film of C15 MgCu2(110) on chalcopyrite AgGaTe2(101) by r2SCAN+rVV10 with HSE06 band edges (remark: this method failed a lab check: a barrier's change between two metals on one substrate) => n-SBH 0.30 eV, p-SBH 0.75 eV
AlN(0001) contacted by TiPdGe by r2SCAN with HSE06 band edges (remark: this method failed its lab check) => n-SBH 3.29 eV, p-SBH 2.32 eV
Pd(001) deposited on C(111) (diamond type) by r2SCAN+rVV10 with HSE06 band edges => n-SBH 3.84 eV
Ta(110) deposited on K-terminated cubic perovskite-type KMgF3(001) by r2SCAN+rVV10 with HSE06 band edges => n-SBH 2.76 eV
GaAs(100) contacted by TaPd3 by r2SCAN with HSE06 band edges (remark: this method failed its lab check) => n-SBH 0.62 eV, p-SBH 0.60 eV
film of orthorhombic SrRuO3(100) on cubic Cu3TaS4(110) by r2SCAN+rVV10 with HSE06 band edges (remark: this method failed a lab check: a barrier's change between two metals on one substrate) => n-SBH 1.86 eV, p-SBH 0.98 eV
Si(110) contacted by C49-TiSi2, with interfacial F by r2SCAN with HSE06 band edges (remark: this method failed its lab check) => n-SBH 0.34 eV, p-SBH 0.78 eV
β-Ga2O3(001) contacted by Mo2C by r2SCAN with HSE06 band edges (remark: this method failed its lab check) => n-SBH -0.02 eV, p-SBH 4.21 eV